First-principles data

We ran r2SCAN+rVV10 on a free-standing (111) film of 6 cation layers cut from monoclinic (P21/c) Hf0.5Zr0.5O2 (Hf and Zr in alternate planes, bare) (remark: not checked against measurements) and found that its distance between cation planes 1 and 2, counting inward from the surface (average of top and bottom faces) is 2.819 angstrom, its distance between cation planes 2 and 3, counting inward from the surface (average of top and bottom faces) is 2.830 angstrom and its distance between cation planes 3 and 4, counting inward from the surface (average of top and bottom faces) is 2.830 angstrom.
When a phosphorus-for-oxygen substitution (P_O) in monoclinic hafnium dioxide (space group P2_1/c, monoclinic) (charge +1, at a 3-fold site of O, C1 symmetry, atom: the defect's P, with 1 O and 3 Hf as neighbours) is calculated with HSE06 at r2SCAN's lattice, the highest local vibrational mode (LVM) frequency with only this atom allowed to move is 491 cm-1.
We ran r2SCAN+rVV10 on tetrakis(tert-butoxo)hafnium adsorbed on a full inhibitor layer of (dimethylamino)trimethylsilane (bound by SiMe3(NMe2) + H* → SiC3H9* + C2H7N; 2.8 per nm²), less one molecule per cell, on a-SiO2 with a surface OH coverage of 4.1 per nm² (A = 1.45 nm² per cell) (remark: one patch of a glass that a learned potential made; the slab has a lower form) and found that its closest Hf···H contact, Hf of the molecule to H of an inhibitor is 3.03 angstrom, its vertical position of the precursor's Hf atom relative to the topmost non-hydrogen atom of the unperturbed layer, positive above is 2.3 angstrom and its Q_Bader(adsorbate) is 0.02 e.
We ran HSE06//r2SCAN+rVV10 on the removal of one surface atom as MoO3(g) on single-layer MoS2 after substitution of 2 O for each of 11.5 S atoms per nm² (surface area of 1.40 nm² per cell) (remark: not checked against measurements; a rebuilt layer, which a real surface needn't reach; an upper bound) and found that its E_removal (easiest site found, any ligands from the surface) is 4.94 eV.